CGe3 (P3m1) was studied in PET-OMAD-S (machine-learned potential), where its lowest q = 0 optical phonon frequency ν_opt (minus sign if imaginary) equals 43.62 1/cm.
Within DFT (PBEsol), Ru2TaTi (P4/mmm) is found to have a lowest q = 0 optical phonon frequency ν_opt (minus sign if imaginary) of 128.0 1/cm.
Ca2Ge2Se3Te3 (Cm) was studied in PET-OMAD-S (machine-learned potential), where its lowest q = 0 optical phonon frequency ν_opt (minus sign if imaginary) equals -44.80 1/cm.
Within DFT (PBE), Al3As3In2P2 (R3m) is found to have a lowest q = 0 optical phonon frequency ν_opt (minus sign if imaginary) of 37.88 1/cm.
Within Stillinger-Weber (force field), HgSSeZn (R3m) is found to have a lowest q = 0 optical phonon frequency ν_opt (minus sign if imaginary) of 68.92 1/cm.
FeNi2 (I4/mmm) was studied in DFT (PBE), where its lowest q = 0 optical phonon frequency ν_opt (minus sign if imaginary) equals 173.4 1/cm.
Within SevenNet-l3i5 (machine-learned potential), CoTe2Zn (P-3m1) is found to have a lowest q = 0 optical phonon frequency ν_opt (minus sign if imaginary) of 30.40 1/cm.
Ag2InSn (P21/m) was studied in PET-OMat-S (machine-learned potential) (remark: doubtful: it relaxed to a cell whose proportions differ from the given one's by over 8%), where its lowest q = 0 optical phonon frequency ν_opt (minus sign if imaginary) equals 32.87 1/cm.
Within SevenNet-l3i5 (machine-learned potential), FePdSi4 (R-3m) is found to have a lowest q = 0 optical phonon frequency ν_opt (minus sign if imaginary) of 90.15 1/cm.
Al2As2In3Sb3 (Imm2) was studied in DFT (PBE), where its lowest q = 0 optical phonon frequency ν_opt (minus sign if imaginary) equals 34.21 1/cm.
Within PBE+D3(BJ), GaInSSe (R3m) is found to have a lowest q = 0 optical phonon frequency ν_opt (minus sign if imaginary) of 52.89 1/cm.
Within SevenNet-l3i5 (machine-learned potential), Al3CoCu (P3m1) is found to have a lowest q = 0 optical phonon frequency ν_opt (minus sign if imaginary) of 147.5 1/cm.
As2MgSn (R3m) was studied in SevenNet-l3i5 (machine-learned potential), where its lowest q = 0 optical phonon frequency ν_opt (minus sign if imaginary) equals 50.55 1/cm.
GeNiPdSi (Pmm2) was studied in DFT (PBEsol), where its lowest q = 0 optical phonon frequency ν_opt (minus sign if imaginary) equals 108.5 1/cm.
Within DFT (PBE), GdPdRuSi2 (I-4m2) is found to have a lowest q = 0 optical phonon frequency ν_opt (minus sign if imaginary) of 107.9 1/cm.
Within PET-MAD-S 1.6 (machine-learned potential), ordered In0.8Al0.2As (R3m) is found to have a lowest q = 0 optical phonon frequency ν_opt (minus sign if imaginary) of 32.55 1/cm.